DFT results

Task: estimate the DD-r2SCANH result for O₂Si [P6/mmm, #191].
Answer: energy by which the lowest direct gap exceeds the band gap with the DD-r2SCANH functional 0.00 eV

Q: What does DD-r2SCANH with spin-orbit coupling give for As₄Ca₅Cu₂Ga₂S₂ [R-3m, #166]?
A: The energy by which the lowest direct gap exceeds the band gap with the DD-r2SCANH functional is 0.00 eV.